First-principles data

Calculations on CuIn₃Sb₂Te₂ in P4̄m2, no. 115 with PET-OMAD-S (machine-learned potential) yield a Hill shear modulus of 19.27 GPa, a VRH-averaged elastic modulus E of 50.60 GPa, an elastic constant C11 of 75.85 GPa, an elastic constant C12 of 22.24 GPa, an elastic constant C13 of 37.59 GPa and an elastic constant C33 of 59.63 GPa. With MACE-MPA-0 (machine-learned potential), we obtain for calcium zinc oxide (Ca₃ZnO) in Pm3̄m, no. 221 a Hill shear modulus of 26.88 GPa, a VRH-averaged elastic modulus E of 67.14 GPa, an elastic constant C11 of 66.05 GPa, an elastic constant C12 of 33.84 GPa, an elastic constant C44 of 37.89 GPa and an isotropic Poisson ratio (VRH) of 0.249. Calculations on Al₆GaN₃As₄ in R3m, no. 160 with SevenNet-l3i5 (machine-learned potential) yield a Hill shear modulus of 28.83 GPa, a VRH-averaged elastic modulus E of 77.42 GPa, an elastic constant C11 of 115.1 GPa, an elastic constant C12 of 59.55 GPa, an elastic constant C13 of 57.74 GPa and an elastic constant C33 of 167.8 GPa. With MACE-MPA-0 (machine-learned potential), we obtain for yttrium scandium aluminum nitride (YSc₅AlN₇) in R3m, no. 160 a Hill shear modulus of 140.0 GPa, a VRH-averaged elastic modulus E of 337.4 GPa, an elastic constant C11 of 381.4 GPa, an elastic constant C12 of 105.4 GPa, an elastic constant C13 of 81.07 GPa and an elastic constant C33 of 418.7 GPa. Calculations on Gd2Ru3Pt in R-3m with SevenNet-0 (machine-learned potential) yield a Hill shear modulus of 18.59 GPa, a VRH-averaged elastic modulus E of 53.82 GPa, an elastic constant C11 of 211.5 GPa, an elastic constant C12 of 173.4 GPa, an elastic constant C13 of 137.5 GPa and an elastic constant C33 of 224.0 GPa. Calculations on strontium lanthanum oxide (Sr₃La₄O₉) in R32, no. 155 with MACE-MPA-0 (machine-learned potential) yield a Hill shear modulus of 30.45 GPa, a VRH-averaged elastic modulus E of 82.07 GPa, an elastic constant C11 of 145.4 GPa, an elastic constant C12 of 83.81 GPa, an elastic constant C13 of 49.04 GPa and an elastic constant C33 of 154.5 GPa. Calculations on calcium gold phosphide (CaAuP) in P6₃/mmc, no. 194 with PET-OMAD-S (machine-learned potential) yield a Hill shear modulus of 39.49 GPa, a VRH-averaged elastic modulus E of 100.4 GPa, an isotropic Poisson ratio (VRH) of 0.271, a longitudinal wave velocity of the polycrystalline aggregate of 4.143 km s⁻¹, a S-wave velocity of the polycrystalline material of 2.321 km s⁻¹ and a θD from the mean sound velocity of 282.2 K. Calculations on Al₄Sb₃As in Pm3̄m, no. 221 with PET-OMat-S (machine-learned potential) yield a Hill shear modulus of 10.52 GPa, a VRH-averaged elastic modulus E of 30.04 GPa, a largest normal-mode wavenumber at the simulation cell's Brillouin-zone center of 219.1 cm-1 and an isotropic Poisson ratio (VRH) of 0.428.